Calculated properties

- β-silicon nitride (P6$_{3}$/m): DD-r²SCANH lowest direct band-to-band transition energy minus band gap in DD-r2SCANH 0.24 eV